r2SCAN+rVV10 gives the reaction La-O-H* + Hf(NMe2)4 → La-O-Hf(NMe2)3* + HNMe2 (next cycle's ligand exchange; following O-H* + LaCp3 → O-La(C5H5)2* + CpH and then O-La(C5H5)2* + H2O → O-La(C5H5)(OH)* + CpH and then O-La(C5H5)(OH)* + H2O → O-La(OH)2* + CpH; the grafted La is bonded to two O and two OH of the surface) on alpha-cristobalite SiO2 (101) surface, single silanol coverage 4.9 /nm² (1.63 nm² cell) (remark: this method missed its lab check on barriers; a barrierless path may exist; a lower path may exist) a transition-state energy relative to the separated reactants of -1.86 eV, a ΔE‡_rev (adsorbed products) of 1.15 eV and an overall kinetic barrier for reaction and desorption (largest cumulative climb between any state and a later one) of 1.22 eV.
HSE06 on r2SCAN geometries gives an O atom (bonded to 2 Ga and 2 Zn; 2.61 Å from the defect) at interstitial H (charge +1; as a hydroxyl; nearest metals Ga at 2.3 Å, In at 2.5 Å, Ga at 2.5 Å, Zn at 2.6 Å and Ga at 2.7 Å) in a-InGaZnO4 cooled at a rate of 270 × 10¹² K/s (remark: such values missed their lab check; a learned potential made the glass) an oxygen-17 quadrupolar coupling C_Q of -2.46 MHz.
r2SCAN+rVV10 predicts that amorphous HfO2 with 6.7 OH per nm², after replacing 5.0 OH per nm² by Br (1.20 nm² cell) (remark: a rebuilt layer, which a real surface needn't reach; from a provisional projection; one patch of a glass that a learned potential made) has a mean Br-Hf ICOHP for added bromine bonded to 2 Hf of -2.78 eV and a mean ICOBI per Br–Hf bond, added Br with 2 Hf neighbors of 0.48.